DFT results

LAK on r2SCAN geometries gives an In atom (bonded to 5 O at 2.09 to 2.21 Å) in InGaZnO4 (amorphous, low density, 4.75 g/cm³) (undefected host, quenched structure no. 3) (remark: such values missed their lab check, which had only other elements; a learned potential made the glass) a C_Q(¹¹⁵In) of 168 MHz.